DFT results

Calculations on SnSi7C8 (space group R3m) (+2% biaxial strain in the (0001) plane) with r²SCAN (remark: doubtful: two programs disagree under PBEsol) yield a conduction-band effective mass of 0.54 m0.

Calculations on N9 Sb1 (space group R-3) with HSE06+D3 yield a conduction-band effective mass of 1.63 m0.

Calculations on H8 Sn1 (space group I-4m2) (at 1 GPa) with HSE06+D3 yield a conduction-band effective mass of 0.55 m0.

Calculations on carborundum (space group P3m1) (+2% biaxial strain in the (11-20) plane, other dimensions held) with LDA yield a conduction-band effective mass of 0.35 m0. Experiment gives unstrained SiC (phase not stated) an electron mass of 0.6 m_e.

Calculations on Ga1 In2 S1 Se2 (space group P3m1) with r2SCAN+D3(BJ) yield a conduction-band effective mass of 0.14 m0.

With LDA, we obtain for wurtzite BP (space group P63mc) a conduction-band effective mass of 0.34 m0. As measured, BP (zincblende, F-43m) has an electron mass of 0.67 m_e (300 K).

With mBEEF, we obtain for Bi1 I6 In1 Na2 (space group R3) (+1% biaxial strain in the (0001) plane, other dimensions held) a conduction-band effective mass of 0.87 m0.

Calculations on Pb1 S2 Sn1 (space group Amm2) (+2% biaxial strain in the (001) plane, other dimensions held) with rVV10 yield a conduction-band effective mass of 0.16 m0.

Calculations on CH8N4O4Te (space group P-1) (+2% biaxial strain in the (100) plane, other dimensions held) with HSE06+D3(BJ) yield a conduction-band effective mass of 0.96 m0.

With PBEsol, we obtain for tetragonal lead(II) titanate (+1.5% shear strain between [110] and [001]) (remark: doubtful: it relaxed to a cell whose proportions differ from the given one's by over 8%) a conduction-band effective mass of 0.81 m0.

With AM05, we obtain for Ge1 O5 Sc2 (space group C2/c) (+1% uniaxial strain along [010]) a conduction-band effective mass of 1.03 m0.

With r2SCAN+rVV10, we obtain for Ni2 O6 Ta1 V1 (space group R3) (remark: doubtful) a conduction-band effective mass of 7.99 m0.

Calculations on Mg1 Pb1 Se1 Te1 (space group P2/m) with r²SCAN yield a conduction-band effective mass of 0.22 m0.

With rMGGAC, we obtain for MgZn3STe3 (space group R3m) a conduction-band effective mass of 0.27 m0.

With LDA, we obtain for C4H8N10O8 (space group P-1) (at 4.5 GPa) a conduction-band effective mass of 3.05 m0.

Calculations on Fe1 O6 Sb2 Sr1 (space group R3) with AK13 yield a conduction-band effective mass of 1.08 m0.